Computed values

Calculations on TiPdAu (I4mm, No. 107) (-1.5% biaxial strain in the (110) plane) with PET-OMAD-S (machine-learned potential) yield a volume of 15.3 Å³ per atom.
Calculations on AsSeBr (P21/m, No. 11) with r2SCAN+D3(BJ) yield a computed smallest direct gap of 1.290 eV.
Calculations on TiBiSe2 (P-6m2, No. 187) with rSCAN yield an energy of formation of -0.89 eV per atom.
Calculations on Hf2Ti2CN (Pm, No. 6) with PBEsol yield an energy of formation of -1.02 eV per atom.
Calculations on VTaGe4 (C2/m, No. 12) (at 5 GPa) with PBEsol yield a density of states within about 0.2 eV of the Fermi level of 0.337 states/eV per atom.
With PBEsol+DMFT, we obtain for SrPdBr6 (R-3m) a largest lasting moment of a d shell in the paramagnet of 0.039 μB and a largest instantaneous moment of a d shell of 0.992 μB.
With r2SCAN, we obtain for BaTa2O6 (P4/mmm) a volume of 14.1 Å³ per atom.
With rev-vdW-DF2, we obtain for Zr3N (P6322, No. 182) an energy of formation of -1.04 eV per atom.